[r2SCAN] ScCoGe (P-62m, #189): density of states within about 0.2 eV of the Fermi energy = 0.448 states/eV per atom, GH = 83.22 GPa, aggregate Young's modulus Y (VRH) = 208.7 GPa, elastic constant C11 = 239.8 GPa, elastic constant C12 = 81.96 GPa, elastic constant C13 = 100.3 GPa
[PBEsol] ordered CdS0.4Se0.4Te0.2 (Cm, #8): harmonic mean of the directional hole effective masses = 0.160 m0, GH = 15.89 GPa, aggregate Young's modulus Y (VRH) = 43.29 GPa, Poisson's ratio (Voigt–Reuss–Hill average) = 0.362, speed of sound (longitudinal, polycrystalline) = 3.671 km/s
[PBEsol] ordered K0.25Na0.75HS (P1, #1): average distance between Na and its 8 nearest neighbours = 3.005 Å
[HSEsol] AcCoOsO6 (P312, #149), neutral H_i center, 27-atom host supercell: total spin moment per cell = 7 μ_B, maximum local spin moment = 1.609 μ_B
[HSE06] Mg3CdZn3O7 (R3m, #160), neutral Mg_Zn center (site 1 of 3), 42-atom simulation cell, with respect to the elemental phases (remark: doubtful: it includes the strain energy of another functional's geometry): formation energy = -2.3 eV
[HSE06] Ti3CN2 (Cmcm, #63): density of states within about 0.4 eV of the Fermi energy = 0.284 states/eV per atom
[LDA] Pb2Cd2SnSe5 (R-3m, #166), (11-20) surface plane, 6.3 Å slab (remark: doubtful): vacuum work function = 4.6 eV
[r2SCAN] Y5Ru4Ga (P4/mmm), neutral Y vacancy (14-fold site), 40-atom cell: largest host-atom relaxation distance = 2.936 Å
[LDA] W5MoN6 (P3m1, #156): density of states within about 0.4 eV of the Fermi energy = 0.663 states/eV per atom
[HSE06] MgBeHg6S8 (F-43m, #216): mass density = 6.500 g/cm3, average nearest-neighbor distance = 2.391 Å, cell parameter a = 11.51 Å, average distance between Be and its 4 nearest neighbours = 2.201 Å, average distance between Mg and its 4 nearest neighbours = 2.409 Å
[r2SCAN+rVV10] AuTlBr4 (C2/m, #12): cell parameter a = 7.726 Å, unit-cell edge length b = 12.86 Å, cell length c = 4.157 Å, mass density = 6.158 g/cm3, average nearest-neighbor distance = 2.606 Å, β (conventional cell) = 109.7 °
[PBEsol] MgZrZnSn (P-1, #2): density of states within about 0.4 eV of the Fermi energy = 0.375 states/eV per atom, GH = 57.44 GPa, aggregate Young's modulus Y (VRH) = 141.5 GPa, Poisson's ratio (Voigt–Reuss–Hill average) = 0.232, speed of sound (longitudinal, polycrystalline) = 5.028 km/s, transverse sound velocity vt of the polycrystalline aggregate = 2.971 km/s